When Cu₂Ag₂OS [No. 35] is calculated with DFT (PBE), the electron effective mass is 0.59 m_e.

When TeSe₅ [No. 1] (-1% uniaxial strain parallel to [001]) is calculated with DFT (PBEsol) (remark: without LO-TO splitting), the ω_max(Γ) is 206 cm-1.

When SnSi₅ [No. 156] (-0.5% isotropic strain within the (0001) plane) is calculated with PET-MAD-S 1.6 (machine-learned potential), the cell volume per atom is 22.2 A^3/atom.

We ran DFT (PBE) on Zn₄SnS₅ [No. 119] (remark: doubtful) and found that its harmonic mean of the directional hole effective masses is 1.625 m_e.

When TiSiO4 [Cmmm] (+1% biaxial strain in the (001) plane) is calculated with MACE-MPA-0+D3(BJ) (machine-learned potential) (remark: without LO-TO splitting), the ω_max(Γ) is 835 cm-1.

When MoOS [No. 129] is calculated with PBE+D3(BJ), the cell volume per atom is 13.5 A^3/atom.

When Ti₈Si₅Ge₃ [No. 12] is calculated with DFT (PBE), the d_min(Ti–first shell) is 2.599 Å and the maximum distance from Ti to its first-shell neighbors is 3.065 Å.

We ran PET-OMat-S (machine-learned potential) on rocksalt LaP (-2.4% isotropic strain within the (001) plane) and found that its total energy per atom referenced to zero strain is 18.62 meV atom⁻¹ and its avg. in-plane stress (+ = tension) is -4.779 GPa.

We ran DFT (PBE) on AgCuMn2As2 [Pm] (+1.5% uniaxial strain along [100], other dimensions held) and found that its avg. NN distance rNN is 2.505 Å, its d_min(As–first shell) is 2.417 Å and its maximum distance from As to its first-shell neighbors is 2.864 Å.

When TiZrPb₂O₆ [No. 25] (-0.5% isotropic strain within the (001) plane) is calculated with SCAN (remark: doubtful), the harmonic mean of the directional hole effective masses is 0.535 m_e.

When AlGa₄In₂P₇ [No. 44] is calculated with DFT (PBEsol), the unit-cell parameter a is 3.931 Å, the unit-cell parameter b is 3.933 Å, the c-axis length is 39.08 Å, the volumetric mass density is 4.136 g/cm³ and the avg. NN distance rNN is 2.400 Å.

When ZrHfO₄ [No. 119] (shear strain of +4.5% between the [110] and [001] directions) is calculated with DFT (PBEsol), the static dielectric constant κ is 14.5. When Hf0.5Zr0.5O2 (alloy) is measured, the static permittivity is 61 (10 nm film, 1 kHz, zero bias, oxygen-deficient (0.1 s ozone dose), mixed orthorhombic/tetragonal, small-signal capacitance).